Computed values

When a Zn atom (bonded to 4 O; 3.53 Å from the defect) at an O vacancy holding two H (charge 0; as two H on metals; the missing O was bonded to 2 In and 2 Zn; nearest metals Zn at 1.9 Å, In at 2.2 Å, In at 2.5 Å, Zn at 2.7 Å and Zn at 3.6 Å) in amorphous In-Zn oxide (In:Zn = 1:5) is calculated with HSE06 on r2SCAN geometries (remark: such values missed their lab check; a learned potential made the glass), the quadrupole coupling C_Q of ⁶⁷Zn is 12.3 MHz. When HBr on fluorinated MgO(111) whose bridging F density is 13.1 nm⁻² (coverage 1.09 per nm², intact) is calculated with r2SCAN+rVV10, the net Bader charge on the adsorbate is 0.01 e and the vacuum level shift on adsorption is 0.31 eV. We ran harmonic transition-state theory on RPBE//rev-vdW-DF2 on H elimination from adsorbed Rh(CH₂CHCH₂)(CO)₂ to adsorbed Rh(CH₂CHCH)(CO)₂ on Si-terminated RhSi(011) (MnP-type, lattice axes b < a < c) carrying 7.6 Cl/nm² (1.58 nm² cell) (remark: the layer rearranges into a higher form than its reference, and a lower one may exist; the barrier may be too low, as DFT didn't follow the whole path; may be too fast, as any rise to the separated fragments isn't counted; the reactant is unbound in this method, so this means little) and found that its log10 of the forward rate constant in s⁻¹ (200 °C) is 7.3, its log10 of the forward rate constant in s⁻¹ (300 °C) is 8.5 and its log10 of the forward rate constant in s⁻¹ (400 °C) is 9.4. When chromium on the aluminum site (CrAl) in wurtzite AlN in P6₃mc (charge -1, spin 2, about C3v symmetry, nucleus: Cr with 4 N at 2.03 to 2.07 Å, part of the defect and with the most spin) is calculated with r2SCAN on HSE06 geometries (remark: transition-metal guests' couplings missed their lab check; the orbital term is left out, and may be large; in a test radical the isotropic part was over 25% off the all-electron value), the isotropic ⁵³Cr hyperfine coupling a is 16.1 MHz and the axial ⁵³Cr hyperfine coupling b (A∥ = a + 2b) is 6.30 MHz. We ran RPBE on S bound to a monovacancy in Co in P6₃/mmc (ferromagnetic, S next to 12 Co) (remark: rough, from a coarse k-mesh) and found that its relaxation volume is 1.2 Å³. When Ag segregated to the coincidence interface between Mo(110) and Si-terminated 3C-SiC(111) (substituting for Mo 1.0 Å from the interface plane, one solute atom per 0.84 nm², matched at 6:5 surface cells, rotated by 19.5°, SiC strained by 2.3% and 0.2%) is calculated with r2SCAN (remark: not checked against measurements; an idealized interface, with no sites tried inside the SiC), the segregation energy from a substitutional site in bulk Mo (negative if bound) is -0.71 eV. We ran DLPNO-CCSD(T)/CBS//B3LYP-D4 plus ωB97M-V/SMD solvation on the aqueous cleavage of the Si-N bond of SiCl(OH)2-NHSiH3 (a cluster model of nitride with leftover Cl) by HF2⁻ (3 further explicit waters, etchant at 1 mol/L, associative path) (remark: this method missed its lab check) and found that its Gibbs energy of the reactant complex relative to the separated reactants (25 °C) is 8.0 kJ/mol, its Gibbs energy of the intermediate relative to the separated reactants (adduct, 25 °C) is -5.7 kJ/mol, its Gibbs energy of the second transition state relative to the separated reactants (Si-N breaks, 25 °C) is 0.0 kJ/mol and its Gibbs energy of the product complex relative to the separated reactants (25 °C) is -57.3 kJ/mol. We ran r2SCAN-D4//ωB97X-D3(BJ) on the post-reaction complex of the gas-phase protolysis GaF₂I + HI → GaFI₂ + HF (singlet) (remark: not checked against measurements) and found that its enthalpy at 298 K relative to the separated reactants is -74.6 kJ/mol.